First-principles data

| compound | symmetry | case | functional | remark | result | measured |
|---|---|---|---|---|---|---|
| indium(II) oxide (InO) | #71 | - | DFT (r2SCAN) | - | bulk modulus 96 GPa | - |
| YCoGa5 | P4/mmm | on the lattice of UCoGa5 | DFT (LDA) | - | density of states N(E) averaged over approximately EF ± 0.2 eV 0.259 states/eV per atom | - |
| titanous chloride (TiCl₃) | - | 2D slab, uniaxial strain of +4% parallel to the shortest primitive vector, no Poisson relaxation | WC | - | density of states N(E) averaged over approximately EF ± 0.2 eV 0.946 states/eV per atom; DOS spin polarization near EF 100 %; maximum local spin moment 0.792 μB | - |
| bismuth copper oxide (BiCuO₂) | #166 | - | DFT-PBEsol | - | average electron effective mass 0.39 m_e | - |
| intermetallic FeCoMn | #62 | - | PET-OMat-S (machine-learned potential) | - | V/N 10.3 Å³ per atom | - |
| Sb2S3 | P21/m | - | r2SCAN+D3(BJ) | - | a-axis length 7.865 Å; lattice parameter b 3.821 Å; c-axis length 8.341 Å; mass per unit volume 4.511 g/cm^3; mean nearest-neighbour distance 2.534 Å; ∠(a, c) of the conventional cell 93.86 degrees | Sb2S3 (Pnma): density = 4.64 g/cm³ (288 to 298 K) |
| SiSe2 | P-3m1 | on the lattice of SiS2 | optB88-vdW | - | C44 21.61 GPa; Poisson's ratio νH in the Hill approximation 0.300 | - |
| In₃NAsSb | #8 | Cm chemical order, 33% hetero-pairs | HSEsol | - | density of states N(E) averaged over approximately EF ± 0.4 eV 0.140 states/eV per atom | - |
| intermetallic Ag₂Ir₅ | #139 | - | hybrid DFT (HSE06) | - | computed energy band gap 0.00 eV | - |
| InSiTe₃ | #162 | under +3% shear between [112̄0] and [11̄00] | HSE06+D3(BJ) | - | computed lowest direct band-gap energy E_dir 1.215 eV; optical transition energy (median) 4.012 eV | - |
| intermetallic Fe₅Co₂Ni | #35 | - | DFT (r2SCAN) | - | magnetic moment 2.21 μ_B/atom | - |
| lead mercury sulfide (Pb₃HgS₄) | #1 | - | SCAN | doubtful: it includes the strain energy of another functional's geometry | formation enthalpy -0.47 eV per atom | - |